r²SCAN+rVV10 run on trigonal Ag2F(10-10) covered by cubic LaSb(100) finished: work of separation = 1.64 J m-2, minimum interfacial distance = 2.26 Å, work function of LaSb minus that of Ag2F = -1.11 eV